Simulation summary

Compound & Functional & Remark & Hole barrier [eV] \\
\hline
amorphous Sr0.8Zr0.2O1.2 on GaN & r2SCAN with hybrid band edges & a learned potential made the glass; this method missed its lab check & 0.18 \\